Calculated properties

Formula, Symmetry, System, Method, Remark, Result
Sc₆As₅Se, "C2/m, no. 12", -, AM05, -, theoretical energy band gap 0.00 eV
Ni₅AgIn₉, "P31m, no. 157", "neutral indium antisite on the nickel site (next to 8 In and 3 Ni), 30-atom simulation cell", SOGGA, -, density of states N(E) averaged over approximately EF ± 0.4 eV 0.286 states/eV per atom
Co₅Pd₃, "R3m, no. 160", "(112̄0) surface, 3.9 Å thick film", r2SCAN meta-GGA, -, magnetic moment per atom 1.38 Bohr magnetons per atom
ordered K₀.₅Na₀.₅NbO₃, "P4/mmm, no. 123", -, r2SCAN meta-GGA, -, theoretical energy band gap 1.99 eV
SnHgS2, R-3m, "(11-20) surface, 3.6 Å film", r2SCAN meta-GGA, -, specific surface energy 0.18 J/m2
1T-titanium disulfide, "P3̄m1, no. 164", "tin dopant on a titanium site, substituted fraction x = 1/9", optB86b-vdW, doubtful: it includes the strain energy of another functional's geometry, substitution energy E_sub 3.61 eV
Co2PtNi3, Amm2, "(010) surface, 5.1 Å film", HSEsol, doubtful: it includes the strain energy of another functional's geometry, specific surface energy 1.99 J/m2
β-gallium(II) sulfide, -, "germanium dopant on a gallium site, substituted fraction x = 1/16", PET-OMat-S+D3(BJ) (machine-learned potential), -, substitution energy E_sub 1.17 eV
SrAs2S4, P1, -, r2SCAN meta-GGA, -, theoretical largest energy gap near the Fermi level 1.643 eV; theoretical energy of the lowest unoccupied state relative to the highest occupied state 1.643 eV
Sc₂Te₃ (scandium(III) telluride), "P2₁/m, no. 11", "(0 1 0) surface, 10.1 Å thick film", WC, -, valence band maximum below the vacuum level 5.23 eV
Hf₂TaSe₃Te₃, "P3m1, no. 156", "neutral interstitial tellurium, 36-atom cell, chemical potentials of the pure elements", DFT-LDA, doubtful: it includes the strain energy of another functional's geometry, E_form 1.25 eV
MnCo4, I4/m, "(110) surface, 7.7 Å film", MEAM (force field), -, specific surface energy 1.99 J/m2